First-principles data

When Hf_Ti (next to 3 C and 3 N) in Ti₃CN₂ (P3̄m1) (8.33% Hf) is calculated with DFT-PBE, the density of states within about 0.4 eV of the Fermi level is 0.371 states/eV per atom.
We ran DFT-PBE on a neutral Ge-on-Ti antisite (site 1 of 2) in GeTi2VO8 (Cmm2) (24-atom cell, from the pure elements) and found that its formation energy is 4.28 eV.
When Sn₃Si₅ (Pm) is calculated with DFT-PBE, the mean distance from Sn to its 4 nearest neighbours is 2.648 Å.
When the (0001) 4H-gold surface (P6₃/mmc) (16.8 Å film) is calculated with DFT-PBE, the computed band gap is 0.00 eV. In experiments on bulk Au (Fm-3m), the band gap is 0 eV (a metal, no gap).
When NiTiS₂ (Imm2) is calculated with MACE-MPA-0 (machine-learned potential), the lowest optical phonon at the zone centre (negative if imaginary) is 76.49 cm⁻¹.
When GaInSe₂ (R3m) is calculated with HSE06@PBE, the computed band gap is 0.96 eV.
We ran DFT-PBEsol on a neutral O vacancy (site 2 of 8) in SiGeO4 (P1) (24-atom cell) and found that its mean outward shift of the defect site's first shell of neighbours is -0.164 Å.
We ran DFT-PBE on neutral V_Au in L12 Au₃Pd (32-atom cell) (remark: doubtful) and found that its density of states within about 0.4 eV of the Fermi level is 0.411 states/eV per atom.
When the (0001) C40 chromium disilicide surface (4.2 Å film) is calculated with LAK (remark: doubtful: it includes the strain energy of another functional's geometry), the surface energy is 1.58 J/m².
We ran rVV10 on an ultrathin sheet of WNbTe₄ (Cm) (3 layers) and found that its cleavage energy is 0.49 J/m².
We ran DFT (r2SCAN) on PdPtSi (F4̄3m) and found that its lattice constant a is 5.692 Å.
When the (010) monoclinic hafnium oxide surface (10.4 Å film) is calculated with PW91 (remark: doubtful: it includes the strain energy of another functional's geometry), the surface energy is 2.46 J/m².
When the (001) rutile tin dioxide surface (P4₂/mnm) (6.4 Å film) is calculated with vdW-DF-cx (remark: doubtful: it includes the strain energy of another functional's geometry), the surface energy is 1.97 J/m².
When a (001)-oriented surface of stishovite (silica) (P4₂/mnm) (9.4 Å film) is calculated with HSE06@PBE, the ionization potential is 8.12 eV. When SiO2 (amorphous) is measured, the ionisation energy is 9.4 eV.
We ran DFT-PBE on the (100) In₂Ni surface (I4/mcm) (9.5 Å film) and found that its computed band gap is 0.00 eV.
We ran HSE06@PBE on an ultrathin sheet of 2H-tin disulfide (P3̄m1) (3 layers) and found that its electron affinity is 4.96 eV. In the lab, SnS2 (P-3m1) shows an electron affinity of 4.2 eV.